Computed values

Task: estimate the r²SCAN result for monoclinic Ti3SrO7 (P2_1/m) (remark: doubtful: two programs disagree under PBEsol).
Answer: 193 nm extinction coefficient 0.998